Computed values

formula; symmetry; system; method; remark; total energy with respect to the C2/m configuration with 50% unlike-atom pairs [meV atom⁻¹]
HfPdAu6; C2; -; WC; doubtful: it includes the strain energy of another functional's geometry; 6.365
Hf3CN2; C2/m; C2/m order with 44% unlike pairs; TPSS; doubtful: it includes the strain energy of another functional's geometry; -0.737
TiNiAl6; C2/m; C2/m order with 83% unlike pairs; hybrid DFT (HSE06); doubtful: it includes the strain energy of another functional's geometry; 3.841